First-principles data

KBC [P63/mmc] by HSEsol → theoretical bandgap energy 1.04 eV
InSc2SbTe6 [Cm] by HSE06+D3(BJ) → theoretical direct band gap 1.358 eV, harmonic average of the effective mass of holes over crystal directions 0.322 m0
ordered Cd0.6Zn0.4Se0.4Te0.6 [R3m], -0.75% equibiaxial strain in (0001) by PBEsol (remark: without LO-TO splitting) → ω_max(Γ) 219 1/cm
NiSnF6 [R-3], at 5 GPa by HSE06 (remark: without LO-TO splitting) → ω_max(Γ) 636 1/cm
TaYN2O [Pmc21], constrained to the LaTaN2O lattice by r2SCAN → ⟨dNN⟩ 2.050 Å, average of the 6 shortest interatomic distances from the Y site 2.503 Å
MgLaPtAu [R3m] by WC → average volume per atom 21.8 Å³/atom
Al3Cu2Pd [P4/mmm] by PBEsol → theoretical bandgap energy 0.00 eV
KGeP [P3m1] by WC (remark: doubtful) → electron effective mass 0.13 m0
wurtzite-derived MoZn3N4, -3% equibiaxial strain in (001) by PET-OMat-S (machine-learned potential) → elastic strain energy 18.70 meV atom⁻¹, mean in-plane normal stress in the tension-positive convention -8.172 GPa
Ba2ZnCd [P4/mmm] by r2SCAN → average volume per atom 36.2 Å³/atom
BiCu2CsCl6 [R-3], uniaxially strained by -3% along [0001] by r2SCAN+D4 → average volume per atom 32.5 Å³/atom
K2GeClBr3 [Immm] by r2SCAN → heat of formation -1.52 eV atom⁻¹
Ta2Nb2CN3 [Pm] by SevenNet-l3i5 (machine-learned potential) → heat of formation -0.91 eV atom⁻¹
Na4CuI5 [Immm] by PBEsol → electron effective mass 0.27 m0
CuYOTe [P4/nmm] by r2SCAN → theoretical density 6.605 g/cm3, ⟨dNN⟩ 2.454 Å, lattice parameter a 3.982 Å, c 9.386 Å, average of the 4 shortest interatomic distances from the Y site 2.260 Å
Mg2ScCu3 [P4/mmm] by r2SCAN → heat of formation -0.13 eV atom⁻¹
GaZnMn [P4/nmm] by PBEsol → total magnetic moment per atom 0.77 μB per atom
AuNi7 [Fm-3m] by EAM (force field) → average volume per atom 11.6 Å³/atom
PtZrGe [F-43m], at 1.5 gigapascals by HSE06 → theoretical direct band gap 2.505 eV
Ga4As2BiP [I-4] by GFN1-xTB (tight binding) → lowest q = 0 optical phonon frequency ν_opt (minus sign if imaginary) 47.47 1/cm
BiSb3Se2Te4 [R3m] by r2SCAN+D3(BJ) → average volume per atom 31.4 Å³/atom
Pd2InSn [P4/mmm] by vdW-DF-cx → average volume per atom 18.1 Å³/atom
In2CaSr2As4 [C2/m] by optB88-vdW (remark: doubtful: it includes the strain energy of another functional's geometry) → heat of formation -0.85 eV atom⁻¹
FeCrTa2 [Fm-3m], +3% equibiaxial strain in (001) by PET-OMat-S (machine-learned potential) → elastic strain energy 32.66 meV atom⁻¹, mean in-plane normal stress in the tension-positive convention 11.53 GPa
AuAgIr2Y4C2 [I4/mmm] by HSE06 (remark: doubtful: the cell and its end members may not have kept one structure) → excess enthalpy over a mechanical mixture of P4/mmm Y2IrAuC and P4/mmm Y2IrAgC -1.050 meV atom⁻¹
MgCaSe2 [P4/mmm] by TASK → electron effective mass 0.34 m0
SrCa5P3At3 [Cm], at 3 GPa by LAK → theoretical bandgap energy 2.13 eV
BiCs2OF5 [I4mm] by PBEsol → electron effective mass 1.23 m0
CaPd2AsP3 [Imm2] by PBEsol → heat of formation -0.53 eV atom⁻¹
La2Rh [Fm-3m] by LDA → average volume per atom 27.5 Å³/atom
Cd3Zr2 [P4/nmm], constrained to the Zr2Au3 lattice by r2SCAN+SOC → D(E) averaged from about 0.2 eV below to about 0.2 eV above EF 0.984 states/eV per atom
PbSnZnBeSb4 [I-4] by PET-OMat-S (machine-learned potential) → heat of formation 0.03 eV atom⁻¹